the dissociative attachment of a free electron to S(O)H₂ (gas phase, products S(O)H⁻ and H) was studied in ωB97M-V//ωB97X-D3(BJ) (remark: not checked against measurements), where its thermodynamic threshold energy at 0 K equals 1.15 eV.
the gas-phase dissociative ionization e⁻ + TiCp(OH) → TiCp + OH⁺ + 2 e⁻ was studied in ωB97M-V//ωB97X-D3(BJ) (remark: not checked against measurements; a ground state's spin is unsure), where its thermodynamic threshold energy at 0 K equals 18.49 eV.
the gas-phase dissociative electron attachment e⁻ + MoCp(NH2) → Mo(NH2) + Cp⁻ was studied in r²SCAN-D4//ωB97X-D3(BJ) (remark: not checked against measurements; a structure keeps a stray imaginary mode), where its thermodynamic threshold energy at 0 K equals 1.89 eV.
Within ωB97M-V//ωB97X-D3(BJ), the gas-phase dissociative electron attachment e⁻ + OsO2F → OsO2⁻ + F (remark: not checked against measurements) is found to have a thermodynamic threshold energy at 0 K of 2.04 eV.
Within ωB97M-V//ωB97X-D3(BJ), the gas-phase ion-pair formation e⁻ + SiHMe → SiMe⁺ + H⁻ + e⁻ (remark: not checked against measurements) is found to have a thermodynamic threshold energy at 0 K of 9.29 eV.
the gas-phase dissociative ionization e⁻ + RuCl2(NH2) → RuCl2 + NH2⁺ + 2 e⁻ was studied in CCSD(T)//ωB97X-D3(BJ) (remark: not checked against measurements; a large triples correction), where its thermodynamic threshold energy at 0 K equals 13.32 eV.
ion-pair production in the gas phase (e + SiF(NH₂)₃ → SiF(NH₂)₂⁺ + NH₂⁻ + e) was studied in PBE0-D3(BJ)//ωB97X-D3(BJ) (remark: not checked against measurements), where its thermodynamic threshold energy at 0 K equals 10.57 eV.
Within CCSD(T)//ωB97X-D3(BJ), the gas-phase dissociative electron attachment e⁻ + BMe(NMe2) → BMe + NMe2⁻ (remark: not checked against measurements) is found to have a thermodynamic threshold energy at 0 K of 3.54 eV.
the gas-phase reaction e + Sc(SiH₃)Cl₂ → Sc(SiH₃)Cl⁺ + Cl + 2e with rearrangement of the fragment ion was studied in PBE0-D3(BJ)//ωB97X-D3(BJ) (remark: not checked against measurements), where its thermodynamic threshold energy at 0 K equals 11.76 eV.
Within PBE0-D3(BJ)//ωB97X-D3(BJ), the gas-phase ion-pair formation e⁻ + NbF5 → NbF4⁺ + F⁻ + e⁻ (remark: not checked against measurements) is found to have a thermodynamic threshold energy at 0 K of 10.15 eV.
Within B2GP-PLYP-D3(BJ)//ωB97X-D3(BJ), the gas-phase dissociative electron attachment e⁻ + MeCH=NH → CH3CNH + H⁻ (parent molecule: ethanimine) (remark: not checked against measurements) is found to have a thermodynamic threshold energy at 0 K of 3.44 eV.
the gas-phase dissociative electron attachment e⁻ + Ta(NEt)H3 → Ta(NEt)H2⁻ + H was studied in r²SCAN-D4//ωB97X-D3(BJ) (remark: not checked against measurements; a ground state's spin is unsure), where its thermodynamic threshold energy at 0 K equals 2.55 eV.
Within ωB97M-V//ωB97X-D3(BJ), the gas-phase dissociative electron attachment e⁻ + AlH(OSiMe3) → AlH⁻ + OSiMe3 (remark: not checked against measurements) is found to have a thermodynamic threshold energy at 0 K of 4.05 eV.
Within r²SCAN-D4//ωB97X-D3(BJ), the gas-phase dissociative ionization e⁻ + BH2(SMe) → BH2 + SMe⁺ + 2 e⁻ (remark: not checked against measurements) is found to have a thermodynamic threshold energy at 0 K of 13.70 eV.
the gas-phase dissociative ionization e⁻ + VS2 → VS⁺ + S + 2 e⁻ was studied in r²SCAN-D4//ωB97X-D3(BJ) (remark: not checked against measurements), where its thermodynamic threshold energy at 0 K equals 12.09 eV.
the gas-phase dissociative electron attachment e⁻ + PtBr3 → PtBr2 + Br⁻ was studied in B2GP-PLYP-D3(BJ)//ωB97X-D3(BJ) (remark: not checked against measurements), where its thermodynamic threshold energy at 0 K equals -1.51 eV.